| crystal | space group | system | functional | theoretical largest spacing between adjacent energy levels near the Fermi level [eV] | theoretical occupied-unoccupied gap [eV] | measured |
|---|---|---|---|---|---|---|
| AgAlGeSe4 | I-4 | neutral Ge vacancy, 35-atom cell | hybrid DFT (HSE06) | 2.174 | 2.174 | undoped AgAlGeSe4 (phase not stated): optical gap 2.02 eV (298 K) |
| HfZr2TiO8 | C2/m | - | DD-r2SCANH+SOC | 4.725 | 4.725 | - |